Crystal; Case; Method; Remark; Result
Ge2SSe; sheet, +2% biaxial strain in its plane; GGA-PBEsol; -; "hole effective mass (harmonic mean over directions) 0.251 m₀; strain energy 5.844 meV/atom; mean in-plane stress (σ_xx + σ_yy)/2 (negative in compression) 1.205 N/m"
cubic yttrium sesquioxide; under biaxial strain of +2.4% in the (001) plane, other dimensions fixed; GGA-PBEsol; doubtful; hole effective mass (harmonic mean over directions) 1.841 m₀